Compound; Space group; Method; Surface formation energy [J m⁻²]
(411)-oriented ZnSr2O3 surface; Immm; r²SCAN; 0.99
(001)-oriented NbTi2B4 surface; Imm2; r²SCAN; 2.97